According to r2SCAN, an In atom (neighbours O at 2.03, 2.09, 2.09 and 2.24 Å; nearest metal In at 3.15 Å; 2.23 Å from the defect) at an O vacancy (charge +1; the missing O was bonded to 3 In and 1 Zn; nearest metals In at 2.2 Å, In at 2.2 Å, Zn at 2.7 Å, In at 2.8 Å and Zn at 3.7 Å) in a-In–Ga–Zn–O with cation ratio In:Ga:Zn = 10:1:1 (remark: not checked against measurements; a learned potential made the glass; this method's Ga and In couplings were 30 to 70% too small in two measured radicals; the isotropic part lacks core polarization; this form is never the stable one in HSE06) has a ¹¹⁵In isotropic hyperfine coupling constant of 267 MHz, a principal hyperfine parameter A_ii of ¹¹⁵In (smallest in magnitude) of 248 MHz, an A_mid(¹¹⁵In) (hyperfine principal value of intermediate magnitude) of 249 MHz and a principal value of A(¹¹⁵In) with the largest magnitude of 305 MHz.

According to HSE06 on r²SCAN geometries, an In atom (neighbours O at 2.09, 2.14, 2.14 and 2.14 Å; nearest metal Ga at 3.13 Å; 1.73 Å from the defect) with the most spin in its sphere at an O vacancy holding one H (charge 0; as H on metal; the missing O was bonded to 1 In and 2 Ga; nearest metals In at 1.7 Å, Ga at 1.8 Å, In at 2.7 Å, Ga at 2.8 Å and Ga at 3.3 Å) in amorphous In-Ga-Zn oxide (In:Ga:Zn = 1:2:1) (remark: not checked against measurements; a learned potential made the glass; it may ionize in a larger cell; this method's Ga and In couplings were 30 to 70% too small in two measured radicals; the isotropic part lacks core polarization; this form is never the stable one in HSE06) has a ¹¹⁵In isotropic hyperfine coupling constant of 2393 MHz, a principal hyperfine parameter A_ii of ¹¹⁵In (smallest in magnitude) of 2328 MHz, an A_mid(¹¹⁵In) (hyperfine principal value of intermediate magnitude) of 2331 MHz and a principal value of A(¹¹⁵In) with the largest magnitude of 2522 MHz.

According to LAK on r²SCAN geometries, an In atom (neighbours O at 2.11, 2.12, 2.17, 2.20 and 2.21 Å; nearest metal Ga at 3.10 Å; 4.76 Å from the defect) at an O vacancy holding one H (charge 0; as H on metal; the missing O was bonded to 1 In, 1 Ga and 1 Zn; nearest metals Zn at 2.0 Å, Ga at 2.2 Å, In at 2.2 Å, Ga at 3.0 Å and Zn at 3.5 Å) in a-In–Ga–Zn–O with cation ratio In:Ga:Zn = 2:1:1 (remark: not checked against measurements; a learned potential made the glass; the structure isn't a minimum in HSE06; it may ionize in a larger cell; the isotropic part lacks core polarization; this form is never the stable one in HSE06) has a ¹¹⁵In isotropic hyperfine coupling constant of 84.0 MHz, a principal hyperfine parameter A_ii of ¹¹⁵In (smallest in magnitude) of 72.0 MHz, an A_mid(¹¹⁵In) (hyperfine principal value of intermediate magnitude) of 72.0 MHz and a principal value of A(¹¹⁵In) with the largest magnitude of 107 MHz.

According to r2SCAN, an In atom (neighbours O at 2.07, 2.11, 2.20, 2.21, 2.26 and 2.32 Å; nearest metal Ga at 2.94 Å; 3.72 Å from the defect) at an O vacancy (charge +1; the missing O was bonded to 2 Ga and 1 Zn; nearest metals Ga at 1.5 Å, Ga at 1.6 Å, Zn at 3.0 Å, Zn at 3.1 Å and Zn at 3.5 Å) in a-In–Ga–Zn–O with cation ratio In:Ga:Zn = 1:3:6 (remark: not checked against measurements; a learned potential made the glass; this method's Ga and In couplings were 30 to 70% too small in two measured radicals; the isotropic part lacks core polarization; this form is never the stable one in HSE06) has a ¹¹⁵In isotropic hyperfine coupling constant of 62.4 MHz, a principal hyperfine parameter A_ii of ¹¹⁵In (smallest in magnitude) of 60.6 MHz, an A_mid(¹¹⁵In) (hyperfine principal value of intermediate magnitude) of 61.0 MHz and a principal value of A(¹¹⁵In) with the largest magnitude of 65.4 MHz.

According to r2SCAN, an In atom (neighbours O at 2.07, 2.09, 2.11, 2.12 and 2.30 Å; nearest metal Zn at 3.02 Å; 5.78 Å from the defect) at an O vacancy holding one H (charge 0; as H on metal; the missing O was bonded to 1 Ga and 2 Zn; nearest metals Zn at 1.9 Å, Ga at 1.9 Å, Zn at 2.2 Å, Ga at 2.8 Å and Zn at 2.9 Å) in InGaZnO4 with an amorphous structure (remark: not checked against measurements; a learned potential made the glass; the structure isn't a minimum in HSE06; this method's Ga and In couplings were 30 to 70% too small in two measured radicals; the isotropic part lacks core polarization; this form is never the stable one in HSE06) has a ¹¹⁵In isotropic hyperfine coupling constant of 36.3 MHz, a principal hyperfine parameter A_ii of ¹¹⁵In (smallest in magnitude) of 32.6 MHz, an A_mid(¹¹⁵In) (hyperfine principal value of intermediate magnitude) of 33.4 MHz and a principal value of A(¹¹⁵In) with the largest magnitude of 43.0 MHz.

At the HSE06 on r²SCAN geometries level, an In atom (neighbours O at 2.10, 2.18, 2.20 and 2.21 Å; nearest metal In at 3.09 Å; 1.87 Å from the defect) with the most spin in its sphere at an O vacancy (charge +1; the missing O was bonded to 3 In; nearest metals In at 1.9 Å, In at 2.1 Å, In at 2.7 Å, Zn at 3.2 Å and In at 3.6 Å) in a-In–Ga–Zn–O with cation ratio In:Ga:Zn = 3:1:1 (remark: not checked against measurements; a learned potential made the glass; this method's Ga and In couplings were 30 to 70% too small in two measured radicals; the isotropic part lacks core polarization; this form is never the stable one in HSE06) shows a ¹¹⁵In isotropic hyperfine coupling constant of 2250 MHz, a principal hyperfine parameter A_ii of ¹¹⁵In (smallest in magnitude) of 2168 MHz, an A_mid(¹¹⁵In) (hyperfine principal value of intermediate magnitude) of 2170 MHz and a principal value of A(¹¹⁵In) with the largest magnitude of 2412 MHz.

According to LAK on r²SCAN geometries, an In atom (neighbours O at 2.12, 2.28, 2.28, 2.33 and 2.42 Å; nearest metal Ga at 2.97 Å; 2.02 Å from the defect) with the most spin in its sphere at an O vacancy (charge +1; the missing O was bonded to 4 In; nearest metals In at 2.0 Å, In at 2.2 Å, In at 2.3 Å, In at 3.0 Å and Ga at 3.2 Å) in amorphous In-Ga oxide (In:Ga = 3:1) (remark: not checked against measurements; a learned potential made the glass; it may ionize in a larger cell; the isotropic part lacks core polarization; this form is never the stable one in HSE06) has a ¹¹⁵In isotropic hyperfine coupling constant of 5667 MHz, a principal hyperfine parameter A_ii of ¹¹⁵In (smallest in magnitude) of 5592 MHz, an A_mid(¹¹⁵In) (hyperfine principal value of intermediate magnitude) of 5594 MHz and a principal value of A(¹¹⁵In) with the largest magnitude of 5815 MHz.

According to HSE06 on r²SCAN geometries, an In atom (neighbours O at 2.08, 2.10, 2.18 and 2.35 Å; H at 1.78 Å; nearest metal Zn at 3.07 Å; 1.78 Å from the defect) at an O vacancy holding one H (charge 0; as H on metal; the missing O was bonded to 2 In and 2 Zn; nearest metals In at 2.0 Å, Zn at 2.0 Å, In at 2.2 Å, Zn at 2.7 Å and Ga at 3.6 Å) in amorphous In-Ga-Zn oxide (In:Ga:Zn = 5:1:6) (remark: not checked against measurements; a learned potential made the glass; this method's Ga and In couplings were 30 to 70% too small in two measured radicals; the isotropic part lacks core polarization; this form is never the stable one in HSE06) has a ¹¹⁵In isotropic hyperfine coupling constant of -104 MHz, a principal hyperfine parameter A_ii of ¹¹⁵In (smallest in magnitude) of -84.0 MHz, an A_mid(¹¹⁵In) (hyperfine principal value of intermediate magnitude) of -111 MHz and a principal value of A(¹¹⁵In) with the largest magnitude of -116 MHz.

According to r2SCAN, an In atom (neighbours O at 2.08, 2.10, 2.15, 2.23 and 2.25 Å; nearest metal Ga at 3.08 Å; 3.14 Å from the defect) at interstitial H (charge 0; as H on metal; nearest metals Ga at 2.2 Å, Ga at 2.9 Å, In at 3.1 Å, Ga at 3.3 Å and Ga at 3.3 Å) in amorphous indium-gallium oxide (1:5 In:Ga) (remark: a learned potential made the glass; the structure isn't a minimum in HSE06; this method's Ga and In couplings were 30 to 70% too small in two measured radicals; the isotropic part lacks core polarization; this form is never the stable one in HSE06) has a ¹¹⁵In isotropic hyperfine coupling constant of -20.7 MHz, a principal hyperfine parameter A_ii of ¹¹⁵In (smallest in magnitude) of -20.1 MHz, an A_mid(¹¹⁵In) (hyperfine principal value of intermediate magnitude) of -20.5 MHz and a principal value of A(¹¹⁵In) with the largest magnitude of -21.4 MHz.

According to LAK on r²SCAN geometries, an In atom (neighbours O at 2.04, 2.11, 2.14, 2.20 and 2.25 Å; nearest metal Zn at 3.06 Å; 4.73 Å from the defect) at an O vacancy (charge +1; the missing O was bonded to 1 In, 1 Ga and 2 Zn; nearest metals Zn at 1.9 Å, Zn at 1.9 Å, Ga at 2.0 Å, In at 2.4 Å and In at 3.3 Å) in a-In–Ga–Zn–O with cation ratio In:Ga:Zn = 2:3:1 (remark: not checked against measurements; a learned potential made the glass; the structure isn't a minimum in HSE06; the isotropic part lacks core polarization; this form is never the stable one in HSE06) has a ¹¹⁵In isotropic hyperfine coupling constant of 42.3 MHz, a principal hyperfine parameter A_ii of ¹¹⁵In (smallest in magnitude) of 41.9 MHz, an A_mid(¹¹⁵In) (hyperfine principal value of intermediate magnitude) of 42.1 MHz and a principal value of A(¹¹⁵In) with the largest magnitude of 43.0 MHz.

At the HSE06 on r²SCAN geometries level, an In atom (neighbours O at 2.05, 2.07, 2.08 and 2.30 Å; nearest metal Zn at 2.86 Å; 2.09 Å from the defect) at an O vacancy (charge +1; the missing O was bonded to 2 In and 1 Zn; nearest metals Zn at 1.7 Å, In at 2.1 Å, In at 2.1 Å, Zn at 2.9 Å and Zn at 3.2 Å) in amorphous indium-zinc oxide (1:2 In:Zn) (remark: not checked against measurements; a learned potential made the glass; this method's Ga and In couplings were 30 to 70% too small in two measured radicals; the isotropic part lacks core polarization; this form is never the stable one in HSE06) shows a ¹¹⁵In isotropic hyperfine coupling constant of 751 MHz, a principal hyperfine parameter A_ii of ¹¹⁵In (smallest in magnitude) of 700 MHz, an A_mid(¹¹⁵In) (hyperfine principal value of intermediate magnitude) of 701 MHz and a principal value of A(¹¹⁵In) with the largest magnitude of 852 MHz.

At the HSE06 on r²SCAN geometries level, an In atom (neighbours O at 2.04, 2.08, 2.15, 2.17 and 2.19 Å; nearest metal Ga at 2.99 Å; 4.38 Å from the defect) at an O vacancy holding one H (charge 0; as H on metal; the missing O was bonded to 2 In, 1 Ga and 1 Zn; nearest metals Zn at 1.9 Å, In at 1.9 Å, Zn at 2.7 Å, In at 2.7 Å and In at 3.5 Å) in a-In–Ga–Zn–O with cation ratio In:Ga:Zn = 4:1:1 (remark: not checked against measurements; a learned potential made the glass; it may ionize in a larger cell; this method's Ga and In couplings were 30 to 70% too small in two measured radicals; the isotropic part lacks core polarization; this form is never the stable one in HSE06) shows a ¹¹⁵In isotropic hyperfine coupling constant of 57.8 MHz, a principal hyperfine parameter A_ii of ¹¹⁵In (smallest in magnitude) of 56.4 MHz, an A_mid(¹¹⁵In) (hyperfine principal value of intermediate magnitude) of 56.6 MHz and a principal value of A(¹¹⁵In) with the largest magnitude of 60.4 MHz.